Simulation summary

Calculations on vanadium replacing Ga in GaSb with DD-RSH-CAM yield a nearest-neighbor V-Sb distance (charge state 0) of 2.67 angstrom, an off-center distance of the V dopant, charge state 0 of 0.16 angstrom, a nearest-neighbor V-Sb distance (charge state -1) of 2.69 angstrom and an off-center distance of the V dopant, charge state -1 of 0.12 angstrom.